Simulation summary

An O atom (bonded to 1 In, 1 Ga and 1 Zn; 3.79 Å from the defect) at an O vacancy holding one H (charge +1; as H on metal; the missing O was bonded to 1 In, 1 Ga and 1 Zn; nearest metals Zn at 1.9 Å, In at 2.1 Å, Ga at 2.7 Å, Zn at 3.4 Å and Zn at 3.4 Å) in reduced-density amorphous InGaZnO4 (ρ = 5.53 g cm⁻³) was studied in DFT (r2SCAN) (remark: such values missed their lab check; a learned potential made the glass; includes a lasting rearrangement of the glass; the sign means little, as η is near 1), where its oxygen-17 quadrupolar coupling C_Q equals 4.43 MHz and its quadrupolar asymmetry equals 1. An O atom (bonded to 2 In and 1 Zn; 3.16 Å from the defect) at interstitial H (charge +1; as a hydroxyl; nearest metals In at 2.4 Å, In at 2.5 Å, In at 2.6 Å, Ga at 3.1 Å and In at 3.1 Å) in amorphous phase of In-Ga-Zn-O with 3:1:1 cation stoichiometry was studied in HSE06 on r²SCAN geometries (remark: such values missed their lab check; a learned potential made the glass), where its oxygen-17 quadrupolar coupling C_Q equals 4.44 MHz. Within DFT (r2SCAN), an O atom (bonded to 3 In and 1 Zn; 2.46 Å from the defect) at interstitial H (charge +1; as a hydroxyl; nearest metals Ga at 2.4 Å, In at 2.6 Å, In at 2.6 Å, In at 2.9 Å and Ga at 3.2 Å) in amorphous phase of In-Ga-Zn-O with 4:1:1 cation stoichiometry (remark: such values missed their lab check; a learned potential made the glass) is found to have an oxygen-17 quadrupolar coupling C_Q of 1.94 MHz and a quadrupolar asymmetry of 0.55.